DFT results

- VSi2, (0001) film, about 11 Å thick, with Mo for the outermost V: r²SCAN (remark: doubtful) density of states within about 0.2 eV of the Fermi level 0.526 states/eV per atom
- Pt2Mo-type VNi2, (0 0 1) surface, 15.0 Å film: GGA-PBEsol density of states within about 0.2 eV of the Fermi level 1.090 states/eV per atom
- CuAlH4 (copper aluminum hydride) (No. 65): PBE+D3(BJ) density of states within about 0.2 eV of the Fermi level 0.019 states/eV per atom
- gamma-molybdenum monocarbide, (11-20) surface, 4.3 Å film: GGA-PBE density of states within about 0.2 eV of the Fermi level 0.630 states/eV per atom
- In3Cu5O4 (P2), (100) surface, 9.0 Å film: GGA-PBEsol density of states within about 0.2 eV of the Fermi level 0.075 states/eV per atom
- ZrTiBr2 (zirconium titanium bromide) (No. 156): LDA density of states within about 0.2 eV of the Fermi level 0.607 states/eV per atom, mean Fermi velocity 1.835 10⁵ m/s
- CuBr2 (cupric bromide) (No. 12), ultrathin sheet, 3 layers: PBEsol+D3(BJ) density of states within about 0.2 eV of the Fermi level 0.712 states/eV per atom
- Ni2GeSi (No. 11), (0 1 0) surface, 5.0 Å film: GGA-PBE density of states within about 0.2 eV of the Fermi level 0.507 states/eV per atom
- L21-TiNi2Al: LDA density of states within about 0.2 eV of the Fermi level 0.881 states/eV per atom, mean Fermi velocity 3.013 10⁵ m/s
- CoCuAl2 intermetallic (No. 123), (1 1 0) surface, 10.2 Å film: GGA-PBE density of states within about 0.2 eV of the Fermi level 0.445 states/eV per atom, largest spin moment on one atom 0.622 μB
- TiSnS2Se2 (No. 10): LDA density of states within about 0.2 eV of the Fermi level 0.271 states/eV per atom, shear modulus (Hill average) 21.42 GPa, Young's modulus (Hill average) 55.53 GPa, Poisson's ratio (Hill average) 0.296
- Mo2ReS5Se (Cm), sheet, 1 layer: LDA density of states within about 0.2 eV of the Fermi level 0.622 states/eV per atom